First-principles data

CuZn15 [P-6m2, No. 187] was studied in r²SCAN, where its near-Fermi-level density of states (DOS, window half-width ≈ 0.4 eV) equals 0.185 states/eV per atom. A neutral C vacancy (site 2 of 5) in Zr2Nb2WC5 [Cm, No. 8] (supercell size: 30 atoms) was studied in GGA-PBEsol, where its near-Fermi-level density of states (DOS, window half-width ≈ 0.4 eV) equals 0.299 states/eV per atom.